First-principles data

Compound & System & Theory & Remark & net Rh GPC at 200 °C [atoms/nm²] \\
\hline
Rh(CH2CHCH2)(CO)2/NH3 thermal ALD process for Rh on Rh(211) & doses: 10 Pa for 2 s then 100 Pa for 10 s, with 5 s purges & a mean-field microkinetic model on r2SCAN+rVV10//rev-vdW-DF2 (worse than guessing on published processes) & this model missed its lab check; every site acts as a step edge in the model; the precursor already loosens a ligand as it lands; the model has no sink for the precursor's carbon, so any that stays limits growth; the slab's lower magnetic state isn't used; no growth of Rh, with solid C favoured; that may be false, as this functional puts deposition too far uphill; not yet steady & 0.14 \\